First-principles data

Formula	Space group	Functional	Result
Y4N2Br5Cl	Cm	r2SCAN meta-GGA	mean bond length at the Cl site for 3-fold coordination 2.771 angstrom; mean bond length at the Br site for 3-fold coordination 2.947 angstrom
beta-Y2NCl3	C2/m	r2SCAN meta-GGA	mean bond length at the Cl site for 3-fold coordination 2.792 angstrom
TiBrCl	Cm	HSE06+D3	mean bond length at the Cl site for 3-fold coordination 2.443 angstrom; mean bond length at the Br site for 3-fold coordination 2.577 angstrom
C16N8H48Br3Cl	P1	r2SCAN meta-GGA	mean bond length at the Cl site for 3-fold coordination 2.279 angstrom